Simulation summary

Crystal & Symmetry & Case & Theory & Remark & Result & measured \\
\hline
zinc cadmium oxide ZnCdO4 & P2_1/c & - & WC & doubtful & CBM effective mass 1.29 m₀ & - \\
Ag2SnSe2Te(010) & Cmc2_1 & 3.8 Å thick & HSE06 hybrid DFT & - & theoretical minimum direct energy gap 1.757 eV & - \\
Ag2AlBS4 & C2 & - & DFT (PBEsol) & - & E_onset (α = 10 μm⁻¹) 2.991 eV; 589 nm reflectivity 25.04 %; n at 589 nm 3.003; k at 589 nm 0.001; n at 193 nm 2.372; k at 193 nm 1.710 & - \\
RbKCd2P2 & P-3m1 & - & r2SCAN meta-GGA & - & mean atomic volume 28.9 Å³ per atom & - \\
intermetallic Ti5Co4Cu(110) & P4/mmm & 4.1 Å thick & DFT (PBEsol) & - & surface energy 1.92 J/m² & - \\
intermetallic Pt3In8Ga(111) & Pm-3m & 3.7 Å thick & DFT (PBEsol) & - & E_vac − EF 4.14 eV & - \\
intermetallic TiTa2Mo & Immm & - & MS-B86bl & doubtful: it includes the strain energy of another functional's geometry & enthalpy of formation -0.07 eV per atom & - \\
intermetallic SrAuZn3 & I4mm & - & DFT (PBEsol) & - & enthalpy of formation -0.36 eV per atom & - \\
Ca8Sb5P & I-4 & neutral native Sb interstitial (Sb(i)), supercell size: 28 atoms, reference: pure elements & DFT (PBEsol) & - & formation enthalpy 0.40 eV & - \\
SrAl & Cmcm & - & r2SCAN meta-GGA & - & unit-cell parameter a 10.02 Å; lattice constant b 8.132 Å; c 5.860 Å & - \\
barium strontium aluminum oxide BaSr2AlO & P4/mmm & - & r2SCAN meta-GGA & - & enthalpy of formation -1.23 eV per atom & - \\
GaAl5 & P-3m1 & (10-10) surface, 7.4 Å film & r2SCAN meta-GGA & - & E_vac − EF 4.26 eV & - \\
magnesium yttrium sulfide MgY2S3 & - & slab cut parallel to the (100) plane, ~8 Å thick ({110} of the parent cubic lattice), outermost Y replaced by Sc & DFT (PBEsol) & - & N(E) within ~0.2 eV of EF 0.587 states/eV per atom & - \\
Zn4Sn3SiP8 & C2 & - & r2SCAN meta-GGA & - & CBM effective mass 0.37 m₀ & - \\
Sn3AsTe2 & C2/m & - & GAM & - & N(E) within ~0.4 eV of EF 0.429 states/eV per atom & - \\
InGaSSe & Cm & - & PET-OMat-S+D3(BJ) (machine-learned potential) & without LO-TO splitting & maximum zone-center phonon frequency (no LO-TO splitting) 301 cm⁻¹ & - \\
intermetallic ScRhPtIn & - & slab cut parallel to the (100) plane, ~11 Å thick, outermost In replaced by Ga & DFT (PBEsol) & - & mean nearest-neighbor separation 2.643 Å; height difference Δz between the highest and lowest atoms 8.632 Å; distance from a substituent to the closest unsubstituted atom of the slab 2.597 Å & - \\
barium strontium iridium oxide BaSr3Ir2O9 & P-3m1 & - & r2SCAN meta-GGA & - & ρ 6.591 g cm⁻³; mean nearest-neighbor separation 2.126 Å; unit-cell parameter a 5.681 Å; c 8.372 Å; average distance from Ba to its 6 nearest neighbors 2.561 Å; average distance from Sr to its 6 nearest neighbors 2.755 Å & - \\
Ga2GeO5 & Pnnm & P substituting for O (site 2 of 4), 1 in 20 & r2SCAN meta-GGA & - & net magnetic moment of the simulation cell (spin only) 1 Bohr magnetons; maximum spin magnetic moment on a single atom 0.415 Bohr magnetons & - \\
Y5ScAl4 & P4/mmm & (110) surface, 5.0 Å film & r2SCAN meta-GGA & doubtful & N(E) within ~0.2 eV of EF 0.969 states/eV per atom & - \\
cubic cesium silver iron chloride & - & neutral Cl vacancy (VCl), calculated in a cell of 40 atoms & SCAN+rVV10 & not the ground state; doubtful: the run may have ended in a false, metastable or unconverged electronic or spin state & maximum spin magnetic moment on a single atom 3.925 Bohr magnetons & - \\
intermetallic Pt5Ag(110) & P4/mmm & 7.8 Å thick & HSE06 hybrid DFT & - & theoretical E_gap 0.00 eV & - \\
intermetallic LaHf2Pd9 & P4/mmm & - & r²SCAN+SOC & - & N(E) within ~0.4 eV of EF 0.128 states/eV per atom & - \\
intermetallic Co3Al4(11-20) & R3m & 4.1 Å thick & WC & - & N(E) within ~0.2 eV of EF 1.025 states/eV per atom; spin polarization near the Fermi level -45.18 %; maximum spin magnetic moment on a single atom 1.678 Bohr magnetons & - \\
intermetallic Zr2Sn2FeNi & P42_12 & - & PET-OMat-S (machine-learned potential) & - & mean atomic volume 18.1 Å³ per atom & - \\
barium palladium chloride BaPdCl4 & Pbcn & - & DFT (PBEsol) & doubtful & theoretical maximum gap around the Fermi energy 2.464 eV & - \\
intermetallic WMo8Pt3 & P2/m & neutral Pt on the Mo site (PtMo) (site 5 of 5), calculated in a cell of 24 atoms & r²SCAN+SOC & - & N(E) within ~0.4 eV of EF 0.744 states/eV per atom & - \\
cesium platinum oxide Cs3PtO4 & I4/mmm & O-site N (NO), sublattice concentration 1/16 & DFT (PBEsol) & - & N(E) within ~0.4 eV of EF 0.874 states/eV per atom & - \\
zinc-blende AlAs & F-43m & Bi substituting for As, 3.7% Bi & AM05 & - & theoretical maximum gap around the Fermi energy 1.339 eV; theoretical energy separation between the highest filled and lowest empty states 1.339 eV & undoped AlAs (F-43m): band gap = 2.16 eV (approximate) \\
Ca4Sb2S & I-42d & - & DFT (PBEsol) & - & theoretical maximum gap around the Fermi energy 1.027 eV; theoretical energy separation between the highest filled and lowest empty states 1.027 eV & - \\
intermetallic Ni5Cu(11-20) & P-6m2 & 6.1 Å thick & r2SCAN meta-GGA & - & magnetic moment 0.64 Bohr magnetons per atom & - \\
aluminum phosphide AlP3 & R-3m & (10-11) slab, 10.2 Å thick & r²SCAN+rVV10 & - & theoretical E_gap 0.96 eV & - \\